| compound | space group | case | theory | remark | result |
|---|---|---|---|---|---|
| clean monoclinic HfO2(-111) slab | - | surface Hf atom (bonded to 6 O, and to O of the adsorbate; 1.3 Å below the adsorbate-free surface's top heavy atom; one of 2 alike) beside intact adsorbed Si(OEt)4, θ = 0.76 nm⁻² | r²SCAN on r²SCAN+rVV10 geometries | - | ground-state Bader charge of Hf 2.65 e; final-state partial charge on Hf from Bader analysis, including the charge of the core hole 2.80 e |
| a-InGaZnO4 cooled at a rate of 3 × 10¹² K/s | - | O atom (bonded to 3 In and 1 Zn; 2.66 Å from the defect) at an O vacancy with one H 4.4 Å away (charge +1; as H on metal; the missing O was bonded to 2 Ga and 1 Zn; the metals nearest to the vacant site are Ga at 1.8 Å, Ga at 2.0 Å, Zn at 2.7 Å, Zn at 2.9 Å and Zn at 3.2 Å) | r2SCAN | such values missed their lab check; a learned potential made the glass | ¹⁷O quadrupole coupling constant (C_Q) -1.46 MHz; electric field gradient asymmetry parameter 0.47 |
| wurtzite GaN | P63mc | Mn on Ga's site next to interstitial F, in its lowest form at each charge | r2SCAN | not checked against measurements | lowest principal value of the elastic dipole tensor for q = +1, EF = E_VBM (positive = expansive) 4.8 eV; second-largest principal value of the elastic dipole tensor Pij at q = +1 with the Fermi level at the valence band edge (positive sign for expansion) 8.1 eV; highest principal component of the elastic dipole tensor, P_max (charge state +1, Fermi level at the valence band maximum, positive for expansion of the host) 9.9 eV |
| wurtzite ZnO(0001) with a bridging hydroxyl coverage of 5.6 OH/nm² | - | reaction O-H* + Ti(OiPr)4 → O-Ti(OiPr)3* + iPrOH (first ligand exchange), 1.08 nm² surface cell | rev-vdW-DF2//r²SCAN+rVV10 | r2SCAN+rVV10 missed its lab check on barriers; the polar slab has an unscreened field | overall reaction barrier, maximum energy rise from any state to a subsequent state, including product desorption 0.73 eV |
| diamond cubic Si | Fd-3m | As on Si's site next to Sb on Si's site, net spin 1 μB at charge +1 and 0 μB at charge 0 | HSE06 | it has rearranged away from the named sites; the pair isn't bound at some charges; one vibration describes it poorly; from an extrapolated curve; such values missed their lab check | S (q = 0, from the q = +1 geometry) 24 |
| one rhodium atom incorporated on the silicon sublattice of NiSi at 0.3 Å below the Ni/Si-terminated (111) face | - | lattice parameters b < a < c, Rh moves off the lattice site on relaxation | rev-vdW-DF2 | a host atom moved far off its site | Δz of Rh from the topmost clean-surface atoms (positive outward) -0.61 Å; off-site displacement of Rh 1.92 Å; d_min(Rh–Si) 2.28 Å; d_min(Rh–Ni) 2.41 Å; Bader effective charge of Rh -0.75 e; maximum host-atom displacement Δr_max 1.49 Å |
| dimerized (100) surface of Si0.5Ge0.5 with (2×1) periodicity and one hydrogen atom adsorbed on each dimer atom | - | intact adsorbed NH, θ = 0.82 nm⁻² | r²SCAN on r²SCAN+rVV10 geometries | one random arrangement of the alloy; at best metastable, as a reacted form is lower; a bond of the surface opens | ΔE_vac relative to the adsorbate-free surface 0.25 eV |
| c-boron nitride | - | Mn_B, charge -1, spin 5/2, about Td symmetry, nucleus: N with 4 B at 1.54 to 1.57 Å, 3.99 Å from the atom with the most spin, mean of 12 alike | HSE06 | - | ¹⁴N A-tensor eigenvalue of smallest magnitude 0.71 MHz; ¹⁴N HFC principal value Aii (second largest in magnitude) 0.73 MHz; principal ¹⁴N hyperfine coupling constant of largest magnitude 1.18 MHz; core contribution to A_iso(¹⁴N) -0.06 MHz |
| one O atom + pristine 1L-WSe2 (1H phase, no substrate) | - | TS geometry for crossing the membrane | r²SCAN+rVV10 | the highest hop lies on one face, not in the crossing | guest–midplane distance 2.82 Å; Bader effective charge of O -0.96 e; magnetic moment on O within the projector augmented-wave sphere 0.00 μ_B; distance from the guest O to the nearest Se atom in the sheet 1.71 Å; maximum atomic displacement Δr_max within the membrane 0.49 Å; ΔE_def of the membrane 0.90 eV |
| gallium on the arsenic site near the Al2O3/GaAs(001) interface (As-terminated GaAs) | - | 1.5 Å into the GaAs from interface 2, the lower As-terminated (001) face of GaAs against Al2O3, at a site bonded to 1 Al + 1 As + 2 Ga, Fermi level at the VBM of GaAs, against α-Ga and grey As | r2SCAN | one site in one model; includes a wider rearrangement of the stack; not converged with the cell's size; not checked against measurements | defect formation energy in charge state +2 1.00 eV; defect formation energy in charge state +1 1.00 eV |
| the reaction CH3OH* → CH2OH* + H* on Mo(321) precovered with 2.4 (Cp) per nm² | - | 1.67 nm² cell | rev-vdW-DF2 | not checked against measurements; the layer has a lower arrangement that the search missed | reaction energy at infinite separation of the adsorbed species -0.34 eV |
| Cl-covered α-cristobalite SiO2(101) (Cl coverage = 4.9 nm⁻²) | - | Ga atom (in C2H6Ga; bonded to 2 C, and to Cl of the surface) of reacted GaMe3 (split into C2H6ClGa (with Cl from the slab, with no bond to the surface) and CH3 (on Si)), θ = 0.61 nm⁻² | r²SCAN on r²SCAN+rVV10 geometries | other products may be lower | ground-state Bader charge of Ga 1.33 e; final-state partial charge on Ga from Bader analysis, including the charge of the core hole 1.60 e; screening electrons gained by the adsorbate with the core hole (Bader count, which overstates charge transfer) 0.28 |
| A-type lanthanum(III) oxide | - | Cr_La, N↑ − N↓ equivalent to 2 μB at q = +1 and 3 μB at q = 0 | r²SCAN + one-dimensional multiphonon theory with HSE06 coupling | the host also self-traps holes; from an extrapolated curve; such values missed their lab check badly, and real capture can be far faster | direct nonradiative multiphonon hole capture cross section at room temperature, initial charge state 0 1.4e-18 cm² |
| gaseous SiMe(vinyl) | - | name: methyl(vinyl)silicon | binary-encounter-Bethe (BEB) theory on G0W0 levels//ωB97X-D3(BJ) | not checked against measurements | total electron ionization cross section at 70 eV 12.5 Å²; total electron ionization cross section at 100 eV 11.8 Å²; total electron ionization cross section at 200 eV 8.94 Å²; total electron ionization cross section at 500 eV 5.07 Å²; total electron ionization cross section at 1000 eV 3.03 Å² |
| O_i defect in amorphous In-Ga-Zn oxide, cation ratio In:Ga:Zn = 2:1:3 | - | at a site where it rests at charge 0 as a peroxide ion, with O bonded to Zn at 2.01 Å, Ga at 2.13 Å, Zn at 2.39 Å, and O bonded to Zn at 1.98 Å, Zn at 2.09 Å, In at 2.50 Å | HSE06 (relaxed in HSE06) | a learned potential made the glass; not checked against measurements, and a related check on crystals missed; one site in one model | (0/-) defect level below the bottom of the conduction band 0.11 eV; (0/-) defect level above the top of the valence band 2.07 eV |
| dissociation of adsorbed Ta(N(CH3)2)5(NH3) into adsorbed Ta(N(CH3)2)4(NH3) and adsorbed N(CH3)2 on N-terminated ε-TaN(10-11) | - | - | optB88-vdW//rev-vdW-DF2 | this method puts whole depositions too far uphill | reaction energy at infinite separation of the adsorbed species -2.94 eV |
| non-crystalline Ga2O3 | - | O atom (neighbours Ga at 1.86 Å (which has 4 O), Ga at 1.86 Å (4 O), Ga at 1.93 Å (4 O)), pristine, quenched model 6 | HSE06 ΔSCF on r²SCAN geometries | not checked against measurements; a learned potential made the glass | ΔBE(O 1s) relative to the O mean in the defect-free film 0.65 eV |
| amorphous In-Ga oxide (In:Ga = 2:1) | - | O atom (bonded to 4 In; 2.83 Å from the defect) at an O vacancy (charge 0; the missing O was bonded to 2 In and 2 Ga; nearest metals Ga at 1.6 Å, Ga at 1.7 Å, In at 2.6 Å, In at 2.8 Å and Ga at 3.4 Å) | r2SCAN | such values missed their lab check; a learned potential made the glass; includes a lasting rearrangement of the glass | ¹⁷O quadrupole coupling constant (C_Q) 3.40 MHz; electric field gradient asymmetry parameter 0.30 |
| Ta (tantalum metal) | Im-3m, #229 | Ag substituting for Ta at a ⟨100⟩ edge dislocation, Burgers vector b = ⟨100⟩, ξ = ⟨011⟩, glide on (011), linear defect density of 1 per 9.3 Å | PBEsol | - | shortest interatomic distance to Ag at the core 2.70 Å; Loewdin partial charge of the silver atom at the dislocation core 0.67 e; distance of the lowest-energy site from the dislocation core centre 1.6 Å; excess Voronoi volume of the lowest-energy site, evaluated in the undecorated dislocation core -3.0 % |
| antipolar orthorhombic (Pbca) Hf0.75Zr0.25O2 doped with 3.12 cat.% Mg, charge-compensated by oxygen vacancies on 1.56% of the O sites | - | σ = 0, single SQS configuration, Hf23Zr8MgO63 | r²SCAN+rVV10 | - | unit-cell volume per cation site 33.09 Å³ |
| AlN (aluminum nitride) | - | (C_N + C_N) complex, charge +3, spin 1/2, about Cs symmetry, nucleus: Al with 3 N at 1.85 to 1.86 Å and 2 C at 2.05 to 2.30 Å, 2.05 Å from the atom with the most spin | HSE06 | - | ²⁷Al nuclear quadrupole coupling constant (NQCC) 12.9 MHz; asymmetry parameter η 0.19; atomic spin population (Voronoi partitioning) 0.068 electrons; s contribution to the site's PAW-sphere spin magnetisation 0.011 electrons; p-projected spin magnetization within the atom's PAW sphere 0.019 electrons; integrated d spin density inside the atomic PAW sphere 0.011 electrons |
| an extra Ni atom in hydrogenated amorphous carbon (a-C:H) with 36% H | - | Fermi level at mid-gap | HSE06 on r²SCAN geometries | not checked against measurements; the glass is a bond-switching model | energetically favored charge state 0.00 e |
| the reaction CH3* → CH2* + H* on Ru/Si-terminated CsCl-type RuSi(110) precovered with 8.2 CH3 per nm² | - | 0.97 nm² cell | RPBE//rev-vdW-DF2 | not checked against measurements; the surface itself rearranges; the layer rearranges into a higher form than its reference, and a lower one may exist | reaction energy at infinite separation of the adsorbed species 0.00 eV |
| Al3Li | Pm-3m, #221 | rearranged defect originating from N_Al | LAK + defect scattering theory | not checked against measurements; a host atom left its site as it relaxed; another form has nearly the same energy | residual resistivity per atomic percent in the dilute limit 13.2 μΩ cm per at.% |
| gas-phase protolysis WH2Cp2 + CH3SH → WH2(CH3S)Cp + CpH | - | - | transition-state theory with Eckart tunneling on PW6B95-D3(BJ)//ωB97X-D3(BJ) | the same calculation in ωB97M-V missed its lab check on rates; part of the path wasn't followed, so the barrier may be higher | log₁₀[k∞(100 °C)/(cm³ molec⁻¹ s⁻¹)] -34.9; log₁₀[k∞(200 °C)/(cm³ molec⁻¹ s⁻¹)] -30.6; log₁₀[k∞(300 °C)/(cm³ molec⁻¹ s⁻¹)] -27.8; log₁₀[k∞(400 °C)/(cm³ molec⁻¹ s⁻¹)] -25.8 |
| hafnon (hafnium orthosilicate) | - | (B_Si + La_Hf) complex, ground-state configuration in each charge state | HSE06 | not checked against measurements | V_rel (q = 0) 12.3 Å³; rate of change of formation energy with (001) in-plane biaxial tensile strain at charge 0 -179 meV/%; strain derivative of the defect formation energy for uniaxial stress along [100] (tensile strain positive), charge state 0, minimum over defect orientations -86 meV/%; dE_f/dε for uniaxial stress ∥ [100] (ε > 0 in tension, q = 0, max. over orientations) -84 meV/% |
| amorphous In-Ga-Zn-O (In:Ga:Zn = 1:2:1) | - | O atom (neighbours Ga at 1.93 Å (which has 5 O), Ga at 1.95 Å (4 O), Zn at 1.98 Å (4 O), Zn at 2.16 Å (5 O)), defect-free quenched configuration #5, spectral broadening 1 eV, measured ZnO peak used as the energy calibration standard | r²SCAN with half a core hole | such values missed their lab check; a learned potential made the glass | O K-edge absorption onset at a cross section of 0.25 Mb 532.64 eV; centre of gravity of the oxygen K-edge X-ray absorption spectrum over 528–548 eV 539.18 eV; E_peak (O K-edge XAS, peak 1 of 2) 535.6 eV; photon energy of O K-edge absorption peak 2 of 2 538.2 eV |
| amorphous oxide of In and Zn in the atomic ratio 1:5 | - | 13 O atoms (those within 4 Å of the defect) at an O vacancy (charge 0; the missing O was bonded to 1 In and 3 Zn; nearest metals Zn at 1.7 Å, In at 1.8 Å, Zn at 2.1 Å, Zn at 2.2 Å and Zn at 3.2 Å) | r2SCAN | not checked against measurements; a learned potential made the glass; includes a lasting rearrangement of the glass | mean initial-state ΔEB(O 1s) relative to the same atoms with no defect 0.10 eV |
| rutile germanium oxide | - | Zn_Ge, M_tot = 2 μ_B at q = 0, M_tot = 1 μ_B at q = -1, metastable state at q = 0 | DD-r²SCAN | a lower electronic state was found; such values missed their lab check | vertical PL energy, conduction band electron captured by the defect at q = 0 2.04 eV; vertical optical transition energy for hole ionization at q = 0 2.96 eV |
| amorphous In-Ga-Zn oxide (In:Ga:Zn = 1:4:1) | - | hydroxyl's O at interstitial H (charge -1; with two electrons trapped on metals) | LAK ΔSCF on r²SCAN geometries | a learned potential made the glass; some sites may ionize in a larger cell; some sites aren't minima in HSE06; most sites include a lasting rearrangement of the glass; most sites are probably less stable than at charge +1 | 1σ spread of the O 1s core-level binding-energy shift over 34 sites 0.50 eV |
| Hf (hafnium) | P6_3/mmc, #194 | vacancy-assisted silicon migration, Hf-site substitutional–vacancy pair, vacancy also on the Hf site | RPBE on r²SCAN geometries | the same calculation in r2SCAN missed its lab check on differences between solutes | Ea for diffusion, equilibrium cv 3.06 eV; diffusion activation energy at constant vacancy concentration 0.81 eV |
| (Sr, W)-codoped t-HfO2 (P42/nmc) with dopants on 3.12% and 3.12% of cation sites, respectively | - | σ = 0, single SQS configuration, Hf30SrWO64 | r²SCAN+rVV10 | this method missed its lab check; the tetragonal cell is distorted, and is tetragonal only on average | relative energy (polar Pca2_1 phase = 0) 45.8 meV per formula unit |